Simulation summary

magnesium cadmium tin oxide MgCdSn2O4 in P4mm, tetragonal by PBE0@PBE -> theoretical band gap 1.77 eV
Co-Fe-Al compound Co2FeAl in Fm-3m, cubic by PW91 -> net magnetic moment 1.24 μB per atom [experimental value: saturation moment per atom = 1.3 μB (Heusler, polycrystal, 4.2 K, SQUID magnetometry)]